First-principles data

bilayer of a-Y2O3 on top of a-SiO2, Y atom (bonded to 6 O at 2.17 to 2.42 Å; 5.1 Å into the amorphous Y2O3 from the interface) in a stack | PBEsol ΔSCF on HSE06 geometries (remark: atoms' shifts narrowly missed their lab check; one small model of the interface) | ΔEB(Y 3d) referenced to the average line position inside the a-Y2O3 layer 0.02 eV | initial-state component of the yttrium 3d chemical shift from the mean peak position inside the amorphous Y2O3 0.04 eV | final-state contribution to the Y 3d core-level shift relative to the mean line inside the amorphous Y2O3 -0.02 eV